DFT results

compound & symmetry & case & functional & substitution energy [eV] \\
\hline
CaMgGa2 & P4/mmm & Ag substituting for Mg, 1 in 8 & r2SCAN meta-GGA & 0.57 \\